Simulation summary

CoNiSi4 (Pmmn), (100) surface plane, 3.8 Å thick layer | DFT (PBEsol) | DOS within ~0.2 eV of E_F: 0.436 states/eV per atom
CuAuSn (I4/mmm), (001) surface plane, 13.0 Å thick layer | DFT-LDA | DOS within ~0.2 eV of E_F: 0.340 states/eV per atom
delta′-Ti2N (I41/amd), (110) surface, 5.8 Å film | DFT (PBE) | DOS within ~0.2 eV of E_F: 0.996 states/eV per atom
Pb2PF (R-3m) | DFT (PBE) | DOS within ~0.2 eV of E_F: 0.033 states/eV per atom
ScTaGe4 (F222) | DFT (PBE) | DOS within ~0.2 eV of E_F: 0.368 states/eV per atom
NiAgCu2 (P21/m) | r²SCAN+rVV10 | DOS within ~0.2 eV of E_F: 0.497 states/eV per atom
HfPtSe3Te (Pm) | rev-vdW-DF2 | DOS within ~0.2 eV of E_F: 0.203 states/eV per atom
Cu3Au-type LiAu3, (111) surface plane, 4.6 Å thick layer | DFT (PBEsol) (remark: doubtful) | DOS within ~0.2 eV of E_F: 0.202 states/eV per atom
ScPd5I2 (I4/mmm) | DFT-LDA | DOS within ~0.2 eV of E_F: 0.442 states/eV per atom
Fe3Sn (P63/mmc) | WC | DOS within ~0.2 eV of E_F: 0.616 states/eV per atom | spin polarization near E_F: -4.17 % | highest spin moment of any atom: 2.323 μ_B [experimental value: ordered moment = 2.27 μB (D0_19, for Fe, 77 K)]
Ti8CN3 (Cmmm), (100) surface, 10.4 Å film | DFT (PBEsol) | DOS within ~0.2 eV of E_F: 0.864 states/eV per atom
ZrSnSe4 (P2/m), sheet, 1 layer | vdW-DF-cx | DOS within ~0.2 eV of E_F: 0.220 states/eV per atom
GeScSbSe4 (R3m), freestanding sheet, 1-layer | vdW-DF-cx | DOS within ~0.2 eV of E_F: 0.365 states/eV per atom
TaTe2 (R-3m), freestanding sheet, thickness of 3 layers | PBE+D3(BJ) | DOS within ~0.2 eV of E_F: 0.631 states/eV per atom
Ba4Sr (I4/m) | DFT (PBEsol) | DOS within ~0.2 eV of E_F: 1.200 states/eV per atom
ZrMoN2 (P-6m2), (11-20) surface plane, 7.5 Å thick layer | DFT (PBE) | DOS within ~0.2 eV of E_F: 0.711 states/eV per atom
Li5Al4 (P-3m1), (10-10) surface plane, 11.5 Å thick layer | DFT (PBEsol) | DOS within ~0.2 eV of E_F: 0.294 states/eV per atom
TaMo4, (0001) film, about 14 Å thick ({111} on the underlying cubic axes), with Re for the outermost Mo | r2SCAN meta-GGA (remark: doubtful) | DOS within ~0.2 eV of E_F: 0.650 states/eV per atom
In2GaTe3 (Immm), (100) surface, 6.5 Å film | DFT (PBE) | DOS within ~0.2 eV of E_F: 0.539 states/eV per atom
W4Ag (I4/mmm), (110) surface plane, 9.1 Å thick layer | DFT (PBEsol) | DOS within ~0.2 eV of E_F: 0.761 states/eV per atom
TaWO4 (Cmmm), (010) surface plane, 14.2 Å thick layer | DFT-LDA | DOS within ~0.2 eV of E_F: 0.505 states/eV per atom
NiCu2, (010) thin film, ~7 Å thick, outermost Cu replaced by Ag | DFT (PBE) (remark: doubtful) | DOS within ~0.2 eV of E_F: 0.767 states/eV per atom | spin polarization near E_F: -21.15 %
β-Sn (I41/amd), (100) surface, 14.5 Å film | r²SCAN+SOC | DOS within ~0.2 eV of E_F: 0.475 states/eV per atom
MnFeSeTe (Pmm2), sheet, 1 layer | PBE+D3(BJ) | DOS within ~0.2 eV of E_F: 0.636 states/eV per atom | spin polarization near E_F: 53.66 % | highest spin moment of any atom: 2.118 μ_B